First-principles data

formula, symmetry, case, theory, volume [Å³/atom]
ordered Sr0.5Ca0.5Se2, "P4/mmm, no. 123", -, PBEsol, 27.5
Tl2TeS4, "C2/m, no. 12", -, r2SCAN+D4, 26.9
Sn2Zr2S5Se3, "P3m1, no. 156", at 2 GPa, PET-MAD-S 1.6+D3(BJ) (machine-learned potential), 22.7
Mg6Si2NF, Fm-3m, +1.6% biaxial strain in the (111) plane, r²SCAN, 15.8
Pd18Ta2Cd3Mg, "I4mm, no. 107", -, HSE06, 15.6
PdMoTi2, "P4/mmm, no. 123", -, r²SCAN, 15.6
Ti4WTa5, "P4/mmm, no. 123", at 3 GPa, HSE06, 17.1
Ga8Si3GeO4, "C2, no. 5", -1.5% biaxial strain in the (100) plane, PET-MAD-S 1.6 (machine-learned potential), 16.4
GaMnGe, "P4/nmm, no. 129", -, PBEsol, 14.5
FeZr2Si2, "C2/m, no. 12", -1% uniaxial strain along [001], HSE06, 15.7
RhV3Ti2, "R-3m, no. 166", -, AM05, 14.4
ZnTl2F4, "I4/mmm, no. 139", -2% biaxial strain in the (001) plane, PBEsol, 16.2